First-principles data

r²SCAN run on Y2Mo3O12 (P-1) finished: formation enthalpy = -2.72 eV atom⁻¹